First-principles data

At the DFT-HSE06 level, Ta₂Mo₅ (I4/mmm) shows a density of states within about 0.2 eV of the Fermi level of 0.377 states/eV per atom.

According to DFT (LDA), Lu4ZrAg5 (P4/mmm) (on the lattice of Sc4ZrAg5) has a density of states within about 0.2 eV of the Fermi level of 0.721 states/eV per atom.

According to LDA+SOC, Pd₃Zn₂In (P4/mmm) has a density of states within about 0.2 eV of the Fermi level of 0.392 states/eV per atom.

According to DFT-r2SCAN, LuSnO (P4/nmm) (on the lattice of GdSnO) has a density of states within about 0.2 eV of the Fermi level of 0.186 states/eV per atom.

According to DFT-HSE06, BaVNiP2 (I-4m2) has a density of states within about 0.2 eV of the Fermi level of 0.162 states/eV per atom, a spin polarisation near the Fermi level of 67.49 % and a largest spin moment on one atom of 1.619 μB.

According to DFT-r2SCAN, inverse perovskite Sc₃InN (at 4.5 GPa) has a density of states within about 0.2 eV of the Fermi level of 0.457 states/eV per atom.

According to DFT-r2SCAN, Cu3AsTe4 (I-42m) has a density of states within about 0.2 eV of the Fermi level of 0.322 states/eV per atom.

According to DFT-HSE06, TaIr2Al5 (I4/mmm) (on the lattice of TaCo2Al5) has a density of states within about 0.2 eV of the Fermi level of 0.081 states/eV per atom, a shear modulus (Hill average) of 152.5 GPa, a Young's modulus (Hill average) of 382.9 GPa, an elastic constant C11 of 457.1 GPa, an elastic constant C12 of 186.5 GPa and an elastic constant C13 of 173.0 GPa.

At the DFT-PBEsol level, Hf2N (P42/mnm) shows a density of states within about 0.2 eV of the Fermi level of 0.409 states/eV per atom.

According to DFT-PBEsol, Y3RhZn2 (P4/mmm) (remark: doubtful) has a density of states within about 0.2 eV of the Fermi level of 0.777 states/eV per atom.

According to HSEsol, Y₂Co₅As₂ (P4/mmm) has a density of states within about 0.2 eV of the Fermi level of 0.224 states/eV per atom, a spin polarisation near the Fermi level of 2.82 % and a largest spin moment on one atom of 1.856 μB.

At the WC level, Ti₃RuZn₂ (P4/mmm) (+3% uniaxial strain along [001]) shows a density of states within about 0.2 eV of the Fermi level of 0.497 states/eV per atom.